Computed values

Q: What does HSE06 + transition-state theory with r²SCAN prefactors give for hydrogen interstitial (H_i) in amorphous In-Sn oxide with In:Sn = 5:1 (155-atom supercell, sample 4) (remark: a learned potential made the glass; the activation energy is too high, to judge by measurements on In-Ga-Zn oxides)?
A: The log₁₀ Dq (cm² s⁻¹), q = +1, at 100 °C is -21.0, the log₁₀ Dq (cm² s⁻¹), q = +1, at 200 °C is -16.8, the log₁₀ Dq (cm² s⁻¹), q = +1, at 300 °C is -14.1 and the log₁₀ Dq (cm² s⁻¹), q = +1, at 400 °C is -12.3.

Q: What does DD-PBE0 + transition-state theory with r²SCAN prefactors give for vacant O site in amorphous In–Zn oxide (In:Zn = 1:3) (averaged over samples) (remark: a learned potential made the glass; not checked against measurements)?
A: The base-10 logarithm of the defect diffusivity in cm²/s at 100 °C, Fermi energy at the conduction band edge, with trapping at charge 0 is -20.5, the base-10 logarithm of the defect diffusivity in cm²/s at 200 °C, Fermi energy at the conduction band edge, with trapping at charge 0 is -16.3, the base-10 logarithm of the defect diffusivity in cm²/s at 300 °C, Fermi energy at the conduction band edge, with trapping at charge 0 is -13.6 and the base-10 logarithm of the defect diffusivity in cm²/s at 400 °C, Fermi energy at the conduction band edge, with trapping at charge 0 is -11.8.

Q: What does HSE06 + transition-state theory with r²SCAN prefactors give for a-Ga2O3 with interstitial H (180-atom supercell, sample 4) (remark: a learned potential made the glass; the activation energy is too high, to judge by measurements)?
A: The log₁₀ Dq (cm² s⁻¹), q = +1, at 100 °C is -16.6, the log₁₀ Dq (cm² s⁻¹), q = +1, at 200 °C is -13.5 and the log₁₀ Dq (cm² s⁻¹), q = +1, at 300 °C is -11.5.

Q: What does HSE06 (relaxed in HSE06) + transition-state theory with r²SCAN prefactors give for H_i defect in amorphous In-Ga-Zn oxide, cation ratio In:Ga:Zn = 2:1:1 (171-atom supercell, sample 8) (remark: a learned potential made the glass; the activation energy is too high, to judge by measurements)?
A: The log₁₀ Dq (cm² s⁻¹), q = +1, at 100 °C is -21.9, the log₁₀ Dq (cm² s⁻¹), q = +1, at 200 °C is -17.8, the log₁₀ Dq (cm² s⁻¹), q = +1, at 300 °C is -15.0 and the log₁₀ Dq (cm² s⁻¹), q = +1, at 400 °C is -13.1.

Task: estimate the HISS + transition-state theory with r²SCAN prefactors result for hydrogen interstitial (H_i) in amorphous In-Ga oxide with In:Ga = 1:1 (180-atom supercell, sample 5) (remark: a learned potential made the glass; the activation energy is too high, to judge by measurements).
Answer: log₁₀ Dq (cm² s⁻¹), q = +1, at 100 °C -20.5

Q: What does HSE06 (relaxed in HSE06) + transition-state theory with r²SCAN prefactors give for interstitial H in amorphous In-Sn-Zn oxide (In:Sn:Zn = 1:1:1) (150-atom sample no. 3) (remark: a learned potential made the glass; the activation energy is too high, to judge by measurements on In-Ga-Zn oxides)?
A: The base-10 logarithm of the defect diffusivity in cm²/s at 300 °C, Fermi energy at the conduction band edge, with trapping at charge -1 is -12.1.

Q: What does r²SCAN + transition-state theory give for an O vacancy in amorphous In2O3 (180-atom sample no. 2) (remark: a learned potential made the glass; not checked against measurements; corrected for the glass's own relaxation)?
A: The log₁₀ Dq (cm² s⁻¹), q = +2, at 100 °C is -19.7, the log₁₀ Dq (cm² s⁻¹), q = +2, at 200 °C is -15.8, the log₁₀ Dq (cm² s⁻¹), q = +2, at 300 °C is -13.2 and the log₁₀ Dq (cm² s⁻¹), q = +2, at 400 °C is -11.4.

Task: estimate the HSE06 + transition-state theory with r²SCAN prefactors result for interstitial H in amorphous In-Ga-Sn-Zn oxide (In:Ga:Sn:Zn = 2:1:1:2) (145-atom sample no. 3) (remark: a learned potential made the glass; the activation energy is too high, to judge by measurements on In-Ga-Zn oxides).
Answer: log₁₀ Dq (cm² s⁻¹), q = +1, at 100 °C -14.8, log₁₀ Dq (cm² s⁻¹), q = +1, at 200 °C -12.0, log₁₀ Dq (cm² s⁻¹), q = +1, at 300 °C -10.2 and log₁₀ Dq (cm² s⁻¹), q = +1, at 400 °C -8.9

Task: estimate the HISS + transition-state theory with r²SCAN prefactors result for hydrogen interstitial (H_i) in amorphous In-Zn oxide with In:Zn = 1:2 (156-atom supercell, sample 3) (remark: a learned potential made the glass; the activation energy is too high, to judge by measurements).
Answer: log₁₀ Dq (cm² s⁻¹), q = +1, at 100 °C -18.0, log₁₀ Dq (cm² s⁻¹), q = +1, at 200 °C -14.4, log₁₀ Dq (cm² s⁻¹), q = +1, at 300 °C -12.0 and log₁₀ Dq (cm² s⁻¹), q = +1, at 400 °C -10.3

Task: estimate the DD-PBE0 + transition-state theory with r²SCAN prefactors result for vacant O site in amorphous InGaZnO4 (3 K/ps quench) (168-atom supercell, sample 1) (remark: a learned potential made the glass; not checked against measurements).
Answer: base-10 logarithm of the defect diffusivity in cm²/s at 100 °C, Fermi energy at the conduction band edge, with trapping at charge 0 -23.7

Task: estimate the HISS + transition-state theory with r²SCAN prefactors result for hydrogen interstitial (H_i) in amorphous In-Zn oxide with In:Zn = 5:1 (174-atom supercell, sample 3) (remark: a learned potential made the glass; the activation energy is too high, to judge by measurements; corrected for the glass's own relaxation).
Answer: base-10 logarithm of the defect diffusivity in cm²/s at 400 °C, Fermi energy at the conduction band edge, with trapping at charge -1 -9.9

Task: estimate the DD-PBE0 + transition-state theory with r²SCAN prefactors result for hydrogen interstitial (H_i) in amorphous In-Hf oxide with In:Hf = 5:1 (155-atom supercell, sample 6) (remark: a learned potential made the glass; the activation energy is too high, to judge by measurements on In-Ga-Zn oxides).
Answer: log₁₀ Dq (cm² s⁻¹), q = +1, at 100 °C -22.1, log₁₀ Dq (cm² s⁻¹), q = +1, at 200 °C -17.4, log₁₀ Dq (cm² s⁻¹), q = +1, at 300 °C -14.3 and log₁₀ Dq (cm² s⁻¹), q = +1, at 400 °C -12.2